ScPtSi (P-62m, hexagonal), compare: structure by PBEsol against the same structure => energy in PBEsol above the lower structure in its try's report 37 meV per atom
CaCu$_2$S$_2$ (I4$_1$/amd, tetragonal), compare: structure by PBEsol against the same structure => energy in PBEsol above the lower structure in its try's report 92 meV per atom
CsCdAs (P6$_3$/mmc, hexagonal), compare: structure by PBEsol against the same structure => energy in PBEsol above the lower structure in its try's report 42 meV per atom
LiFeSi$_2$O$_6$ (P2$_1$, monoclinic), compare: structure by PBEsol against the same structure => energy in PBEsol above the lower structure in its try's report 70 meV per atom